DFT results

Formula  Symmetry  Case  Functional  Remark  Result
Mn3GaP  Pm-3m  -  DFT-PBE  not the ground state  spin polarisation near the Fermi level -27.10 %; elastic constant C11 136.7 GPa; elastic constant C12 -27.51 GPa; elastic constant C44 -8.27 GPa; largest spin moment on one atom 3.023 μB
Ni2Cu3  C2/m  (001) biaxial strain, ε = -1.5%  DFT (LDA)  -  energy relative to the unstrained cell 4.936 meV/atom; mean in-plane stress, positive in tension -4.962 GPa
Cd5S4Se  Imm2  -  DFT-PBE  -  theoretical band gap 1.12 eV
Cd2MgS2Se  P3m1  -  PET-OMat-S (machine-learned potential)  -  bulk modulus 50 GPa